{"compound": "4H-SiC", "system": "beryllium-beryllium pair (Be(Si)–Be(Si)), 4H polytype, charge -1, spin 1/2, on the hexagonal site of Si and the hexagonal site of Si, about C1 symmetry, nucleus: Si with 4 C at 1.87 to 1.89 Å, 1.87 Å from the atom with the most spin", "method": "HSE06", "remark": "the isotropic part lacks core polarization", "weakest principal silicon-29 hyperfine coupling [MHz]": 22.5, "median-magnitude eigenvalue of A(²⁹Si) [MHz]": 23.1, "²⁹Si principal hyperfine coupling constant of largest magnitude [MHz]": 24.7}